| compound | case | functional | remark | result |
|---|---|---|---|---|
| the aqueous cleavage of the Si-Cl bond of SiCl2(OH)-Cl by HF | 3 further explicit waters, etchant at 1 mol/L, associative path | PBE0-D3(BJ)/SMD//B3LYP-D4 | this method missed its lab check; the change with temperature is unreliable | log10 of the Eyring rate per bond in s⁻¹ (80 °C, 1 mol/L of etchant) 4.2 |
| the aqueous cleavage of the Al-O bond of AlF2(H2O)-OAl(OH)2(H2O) (a cluster model of Al2O3) by F⁻ | 3 further explicit waters, etchant at 1 mol/L, a path on which the metal first binds the new group | ωB97M-V/C-PCM//B3LYP-D4 | this method missed its lab check; the change with temperature is unreliable; the metal has fewer neighbors than in many solids, so may react far more easily than its film; the metal may hold too few waters; ωB97M-V's barriers on metals are below measured ones; forms with a further bridge, which can be much lower, were left out | log10 of the Eyring rate per bond in s⁻¹ (80 °C, 1 mol/L of etchant) 7.0 |
| In–N bond cleavage in In(OH)F(H<sub>2</sub>O)-NHIn(OH)<sub>2</sub>(H<sub>2</sub>O) (a cluster model of InN) by F⁻ in aqueous solution | with 3 extra explicit water molecules and 1 M etchant, route where the new group first attaches to the metal | PBE0-D3(BJ)/SMD//B3LYP-D4 | this method missed its lab check; the change with temperature is unreliable; the metal has fewer neighbors than in many solids, so may react far more easily than its film; the metal may hold too few waters; ωB97M-V's barriers on metals are below measured ones; forms with a further bridge, which can be much lower, were left out | log10 of the Eyring rate per bond in s⁻¹ (80 °C, 1 mol/L of etchant) 3.6 |
| the aqueous cleavage of the Si-N bond of Si(CH3)3-NHSiH3 (a cluster model of SiCN) by HF with H3O⁺ | 3 further explicit waters, etchant at 1 mol/L, its parts already together, direct path with no adduct | LC-ωPBE-D3(BJ)/SMD//B3LYP-D4 | this method missed its lab check; the change with temperature is unreliable; ωB97M-V's Si-N barriers are far below those from measured etch rates | log10 of the Eyring rate per bond in s⁻¹ (80 °C, 1 mol/L of preassociated etchant) 8.2 |